Simulation summary

Q: What does r²SCAN-D4/SMD//B3LYP-D4 give for the aqueous cleavage of the Si-N bond of Si(NH2)2F-NHSiH3 (a cluster model of silicon nitride) by acid hydrolysis with H3O⁺ (3 further explicit waters, etchant at 1 mol/L, associative path) (remark: this method missed its lab check)?
A: The G_rel (TS4, Si-O formation, 25 °C, zero at separated reactants) is -42.0 kJ mol⁻¹, the ΔG(INT4) vs. separated reactants (adduct, 25 °C) is -57.2 kJ mol⁻¹, the Gibbs free energy of the fifth transition state (3 H transfers) relative to the separated reactants at 25 °C is -46.0 kJ mol⁻¹, the Gibbs energy change from the separated reactants to the fifth intermediate (adduct) at 25 °C is -97.0 kJ mol⁻¹, the G(TS6, Si-N breaking) − G(separated reactants) at 25 °C is -72.6 kJ mol⁻¹ and the ΔG of the product complex vs. separated reactants (25 °C) is -108.0 kJ mol⁻¹.

Task: estimate the transition-state theory on r²SCAN+rVV10 result for the reaction HfCp2Me2 → C12H15Hf* + H* (by C-H scission; HfCp2Me2 = bis(cyclopentadienyl)dimethylhafnium) on bare Pt(111) (1.07 nm² cell, gas at 10 Pa) (remark: this method missed its lab check on sticking probabilities; a lower, reacted state exists; its electronic state is in doubt; with estimated vibrations).
Answer: log10(r_net / s⁻¹) per site at 150 °C, competing reactions neglected 4.1, log10(r_net / s⁻¹) per site at 250 °C, competing reactions neglected 4.1, log10(r_net / s⁻¹) per site at 350 °C, competing reactions neglected 4.1 and log10(r_net / s⁻¹) per site at 450 °C, competing reactions neglected 4.0

Q: What does ωB97M(2)//PBE0-D3(BJ) give for the gas-phase reaction PMe2(OiPr) → PMe2 + OiPr (remark: not checked against measurements)?
A: The reaction enthalpy for bond cleavage at 298 K is 367.1 kJ mol⁻¹.

Q: What does HSE06 on r²SCAN geometries give for an O atom (bonded to 1 Ga and 2 Zn; 2.57 Å from the defect) at an O vacancy (charge 0; the missing O was bonded to 2 Ga and 2 Zn; nearest metals Ga at 1.4 Å, Ga at 1.6 Å, Zn at 2.3 Å, Zn at 2.8 Å and Zn at 2.9 Å) in amorphous Ga-Zn oxide (Ga:Zn = 1:1) (remark: such values missed their lab check; a learned potential made the glass)?
A: The ¹⁷O NMR quadrupolar coupling parameter C_Q is 5.63 MHz.

Task: estimate the DD-r²SCAN result for the vacancy neighboring Se on a lattice site in diamond cubic Si (Fd3̄m) (net spin 1 μB at charge +1 and 2 μB at charge 0) (remark: the spin is unsure).
Answer: configuration coordinate displacement ΔQ for the +1/0 transition 3.35 amu^½ Å and largest atom displacement on changing charge state, +1/0 0.27 angstrom

Q: What does one-shot HSE06 on r²SCAN+rVV10 orbitals and geometries give for a vacuum-separated Hf₀.₅Zr₀.₅O₂ (001) slab containing 6 cation planes and constructed from the non-centrosymmetric orthorhombic structure (space group Pca2_1) (polar axis c, Hf and Zr in alternate planes, 1×2 cell, with 2 × (OH⁻ added on the positive face and H⁺ added on the negative face), doped with 2 La for Hf and 1 O vacancy per 53 Å² cell, dopants in the outermost cation layer at the polarization's negative face) (remark: not checked against measurements)?
A: The solution energy E_sol of La from hexagonal La₂O₃, with release of monoclinic HfO₂ is -0.803 eV per La.

Q: What does HSE06 on r²SCAN geometries give for a Zn atom (neighbours O at 1.94, 1.99 and 2.01 Å; H at 1.67 Å; nearest metal Zn at 2.76 Å; 1.67 Å from the defect) at interstitial H (charge -1; as H on metal; nearest metals Zn at 1.7 Å, Zn at 1.7 Å, In at 2.8 Å, Ga at 3.0 Å and Zn at 3.4 Å) in amorphous In-Ga-Zn-O (In:Ga:Zn = 1:1:4) (remark: such values missed their lab check; a learned potential made the glass; usually not the lowest form at this charge; the sign means little, as η is near 1)?
A: The ⁶⁷Zn quadrupole coupling constant (C_Q) is 10.2 MHz and the EFG asymmetry parameter η is 0.94.

Task: estimate the PBE0-D3(BJ)//ωB97X-D3(BJ) result for the dissociative (e,2e) ionization of gas-phase Ga(SiH₃) to SiH₃⁺ and neutral Ga (remark: not checked against measurements).
Answer: 0 K thermochemical limit for the reaction 10.46 eV

Q: What does DFT-LDA give for NaCl-type GaN with Sc substituting 33.3% of the cations (stress-free, one quasi-random Ga32Sc16N48 cell) (remark: the same calculation in r2SCAN+rVV10 missed its lab check)?
A: The relative energy (wurtzite phase = 0) is 301.1 meV per formula unit.

Q: What does DFT (r2SCAN) give for a Si interstitial in ferroelectric LiNbO₃ (R3c) (remark: the guest may have taken a host atom's site)?
A: The silicon Bader net charge at a total defect charge of +4 is 3.32 e.

Q: What does r²SCAN with semicore states give for an O atom (bonded to 2 In and 2 Ga at 1.95 to 2.28 Å) in amorphous In-Ga-O with In:Ga = 1:2 (defect-free, quenched sample 2) (remark: such values missed their lab check; a learned potential made the glass)?
A: The ¹⁷O NMR quadrupolar coupling parameter C_Q is -1.51 MHz.

Q: What does PBE0-D3(BJ) on r²SCAN+rVV10 geometries give for the reaction Si-N + NH3 → Si-NH2 + H-N of one molecule with one Si-N bond in a-SiBCN containing 8 at.% H (Si₂₈B₂₄N₅₄C₈H₁₀ cell) (lowest found in a search over such bonds) (remark: the same calculation in r2SCAN+rVV10 missed its lab check on reaction energies; the glass is a bond-switching model; this glass's gap and easiest reactions may be those of defects)?
A: The ΔrE relative to the infinitely separated molecule and glass, negative if exoergic is -1.77 eV.

Task: estimate the LC-ωPBE-D3(BJ)/SMD//B3LYP-D4 with no outer waters result for the aqueous half-reaction [CrO2F4]²⁻ + 3 H⁺ + 3 e⁻ ⇌ [CrF4(OH)(H2O)]²⁻ (remark: the same calculation in ωB97M-V/SMD missed its lab check; the method's mean absolute error on like measurements is 0.44 V).
Answer: E° vs SHE 1.83 V

Task: estimate the r²SCAN with semicore states result for an In atom (bonded to 5 O at 2.07 to 2.26 Å) in amorphous InGaZnO₄ generated with a cooling rate of 270 K/ps (defect-free, quenched sample 2) (remark: such values missed their lab check, which had only other elements; a learned potential made the glass).
Answer: ¹¹⁵In NQCC (C_Q) 145 MHz

Task: estimate the DFT-LDA result for perovskite BaTiO3 with 4 Zr for Ti in 8 formula units (one quasi-random cell, stress-free, space group Cc, pseudocubic axes a ≤ b ≤ c, single domain at 0 K and fixed strain) (remark: the same calculation in r2SCAN+rVV10 missed its lab check; the cell is polar, so this may be a frozen ferroelectric's response).
Answer: large-signal εr (E ∥ c, ±1 MV/cm) 76.9, induced polarization at 1 MV/cm in the stiffer direction along the c axis 5.75 μC cm⁻², stored energy per unit volume at 1 MV/cm applied along c in the stiffer sense 2.62 J/cm³, P(1 MV/cm) − P(0) along c in the softer sense 7.69 μC cm⁻² and capacitive energy density at a c-axis field of 1 MV/cm (dielectrically softer polarity) 3.74 J/cm³

Q: What does LAK on r²SCAN geometries give for an O atom (bonded to 3 In; 2.98 Å from the defect) at an O vacancy holding one H (charge -1; as H on metal; the missing O was bonded to 3 In; nearest metals In at 1.9 Å, In at 2.0 Å, In at 2.4 Å, In at 2.7 Å and Zn at 4.0 Å) in amorphous In-Zn oxide (In:Zn = 5:1) (remark: such values missed their lab check; a learned potential made the glass; the structure isn't a minimum in HSE06; it may ionize in a larger cell; metals trap two of the electrons, and in HSE06 such forms are almost never as stable as charge +1; the sign means little, as η is near 1)?
A: The ¹⁷O NMR quadrupolar coupling parameter C_Q is -3.93 MHz.